{"formula": "Mo2SeTe3", "case": "2D slab, ε_biax = +0.75% in plane", "xc": "PBE+D3(BJ)", "mean density of states in a window of roughly ±0.2 eV centred on E_F [states/eV per atom]": 0.323, "strain energy per atom [meV per atom]": 1.009, "mean in-plane stress (σ_xx + σ_yy)/2 (negative in compression) [N/m]": 1.563}
{"formula": "C5HfNb4", "sg": "R-3m", "xc": "vdW-DF-C09", "mean density of states in a window of roughly ±0.2 eV centred on E_F [states/eV per atom]": 0.257}
{"formula": "O6RuSnSr2", "sg": "P4/mmm", "xc": "DFT (r2SCAN)", "mean density of states in a window of roughly ±0.2 eV centred on E_F [states/eV per atom]": 0.171, "degree of spin polarisation around E_F [%]": -90.73}
{"formula": "C2CrTi", "sg": "P4/mmm", "xc": "r²SCAN+rVV10", "remark": "doubtful", "mean density of states in a window of roughly ±0.2 eV centred on E_F [states/eV per atom]": 0.646, "average v_F [10⁵ m/s]": 3.537}
{"formula": "rutile CrO2", "sg": "P42/mnm", "case": "-0.8% biaxial strain in the (110) plane", "xc": "DFT (PBEsol)", "mean density of states in a window of roughly ±0.2 eV centred on E_F [states/eV per atom]": 0.264, "degree of spin polarisation around E_F [%]": 99.98, "maximum spin magnetic moment on a single atom [μB]": 1.993, "strain energy per atom [meV per atom]": 2.710, "average in-plane normal stress (+ tensile, − compressive) [GPa]": -5.364}
{"formula": "tetragonal CoLa2O4", "sg": "I4/mmm", "xc": "DFT (PBEsol)", "mean density of states in a window of roughly ±0.2 eV centred on E_F [states/eV per atom]": 0.463, "degree of spin polarisation around E_F [%]": -59.85, "maximum spin magnetic moment on a single atom [μB]": 1.596, "experiment": "CoLa2O4 (Cmce): ordered moment 2.9 μB (for Co)"}
{"formula": "gallium selenide", "sg": "F-43m", "xc": "DFT (r2SCAN)", "mean density of states in a window of roughly ±0.2 eV centred on E_F [states/eV per atom]": 0.733, "average v_F [10⁵ m/s]": 4.223}
{"formula": "iron(II) sulfide", "sg": "P63/mmc", "xc": "DFT (LDA)", "mean density of states in a window of roughly ±0.2 eV centred on E_F [states/eV per atom]": 1.080, "average v_F [10⁵ m/s]": 2.490}
{"formula": "GaNbCGe", "sg": "P3m1", "xc": "DFT (PBEsol)", "mean density of states in a window of roughly ±0.2 eV centred on E_F [states/eV per atom]": 0.443}
{"formula": "copper peroxide", "sg": "P42/mnm", "xc": "DFT (PBEsol)", "mean density of states in a window of roughly ±0.2 eV centred on E_F [states/eV per atom]": 1.009}
{"formula": "Ba2BiNbO6", "sg": "P4/mmm", "xc": "WC", "mean density of states in a window of roughly ±0.2 eV centred on E_F [states/eV per atom]": 0.117}
{"formula": "MoTaTiW", "sg": "Cmm2", "case": "under biaxial strain of -0.8% in the (010) plane", "xc": "revTPSS", "mean density of states in a window of roughly ±0.2 eV centred on E_F [states/eV per atom]": 1.009}